DFT results

r²SCAN on HSE06 geometries predicts that As at the Ga position (As$_{Ga}$) in GaN (charge +1, spin 1/2, about C3v symmetry, nucleus: Ga with 4 N at 1.93 to 1.94 Å, 1.93 Å from the atom with the most spin, mean of 3 alike) (remark: this charge is never the stable one; the isotropic part lacks core polarization; in a test radical the isotropic part was over 25% off the all-electron value) has a ⁶⁹Ga isotropic hyperfine coupling of -34.9 MHz and a ⁶⁹Ga anisotropic hyperfine parameter b (A∥ = a + 2b) of 1.76 MHz.